Calculated properties

Q: What does PBEsol give for the (100) surface of CsMgBi in P4/nmm (10.0 Å film)?
A: The electron affinity (EA) is 2.58 eV.

Q: What does PBEsol give for the (001) surface of VCr2 in I4/mmm (8.6 Å film)?
A: The mean nearest-neighbor separation is 2.442 angstrom, the height difference between the highest and lowest nuclei in the film is 7.067 angstrom and the smallest interatomic separation is 2.439 angstrom.